Simulation summary

Crystal, Symmetry, Method, Enthalpy of formation [eV atom⁻¹]
Ta4NbW5, P4/mmm, WC, -0.1